First-principles data

At the DFT-r2SCAN level, Cu-for-Al substitution at the Σ3 (112)[11̄0] STGB of L1_2 Al₃Sc (Al substitutional site, 0.3 Å off the boundary plane, 1 solute/1.64 nm²) (remark: not checked against measurements) shows a segregation energy from a substitutional site in bulk Al3Sc (negative if bound) of 0.03 eV.